Computed values

Within DD-PBE0 on HSE06 geometries, Li on Ga's site next to a vacancy of N in wurtzite GaN in P63mc (charge 0, spin 1/2, about Cs symmetry, nucleus: Ga with 3 N at 1.89 to 1.90 Å, 3.47 Å from the atom with the most spin) (remark: this charge is never the stable one) is found to have a ⁶⁹Ga quadrupolar coupling constant CQ of 84.2 MHz and a local spin population from Voronoi analysis of 0.154 electrons.
Within r2SCAN on HSE06 geometries, Ca on Ga's site next to N on O's site in β-Ga2O3 in C2/m (charge +3, spin 1/2, on the O site with 3 Ga at a mean 1.91 Å and the Ga site with 6 O at a mean 2.00 Å, about C1 symmetry, nucleus: Ga with 5 O at 1.84 to 2.15 Å, 2.72 Å from the atom with the most spin) is found to have a ⁶⁹Ga quadrupolar coupling constant CQ of 35.8 MHz and a local spin population from Voronoi analysis of 0.005 electrons.